Computed values

Calculations on the reaction O-H* + Ru(EtCp)2 → O-Ru(EtCp)* + EtCpH (Ru(EtCp)2 = bis(ethylcyclopentadienyl)ruthenium) at a full inhibitor layer of tris(dimethylamino)(methyl)silane (bound by SiMe(NMe2)3 + H* → SiC5H15N2* + C2H7N; 1.4 per nm²), less one molecule per cell, on a-SiO₂ (4.1 OH/nm²) (supercell area 1.45 nm², p_gas = 10 Pa) with transition-state theory on rev-vdW-DF2//r2SCAN+rVV10 (remark: not checked against measurements; one patch of a glass that a learned potential made; the slab has a lower form; with estimated vibrations) yield an Arrhenius parameter Ea for the rate constant from the adsorbed state at 250 °C of 1.98 eV, a log10 of the forward rate constant from the adsorbed state (s⁻¹) at 250 °C of -6.3, a common logarithm of the rate coefficient for the reverse process (per second) at 250 °C of 1.3, an Arrhenius activation energy of the gaseous product's desorption step, 250 °C of 1.92 eV, a base-10 logarithm of the product desorption rate constant in s⁻¹ at 250 °C of -2.4 and a log10(r_fwd / s⁻¹) per site at 250 °C, reverse reaction neglected of -11.3.